Within TASK, V_O near the interface of orthorhombic HfO2 with its (100) face on amorphous SiO2 (distance into orthorhombic HfO2 from interface 2: 3.0 Å, site with 4 Hf bonds) (remark: one site in one model; the defect moves or rebonds away from this site; a nearby site is lower; a lower state of another sort isn't counted; the same calculation in HSE06 missed its lab check) is found to have an ε(+2/0) − E_VBM (orthorhombic HfO2) of 3.79 eV.